DFT results

At the r2SCAN level, interstitial O defect near the a-Al2O3/β-Ga2O3 interface with (-201) orientation (d = 3.1 Å from interface 1 into a-Al2O3, first shell: 2 Al / 1 O (charge +2), 3 Al (charge -2)) (remark: one site in one model; one charge is only metastable; the glass itself may hold the carrier; its depth differs with its charge; the same calculation in HSE06 missed its lab check) shows a (+2/+1) defect level above EV of β-Ga2O3 of 0.16 eV.

At the r2SCAN level, an oxygen vacancy near the a-SiO2/β-Ga2O3(-201) interface (site with 2 Ga and 1 Si neighbors in amorphous SiO2, 0.4 Å away from interface 2) (remark: one site in one model; the same calculation in HSE06 missed its lab check) shows a (+2/+1) defect level above EV of β-Ga2O3 of 2.51 eV and a (+1/0) defect level above EV of β-Ga2O3 of 2.77 eV.